Computed values

r²SCAN+SOC predicts that monoclinic MoW5Pt2 [#12] (remark: doubtful: it includes the strain energy of another functional's geometry) has an E_mix (ref. Mo3Pt and W3Pt, both P2/m) of 7.430 meV per atom.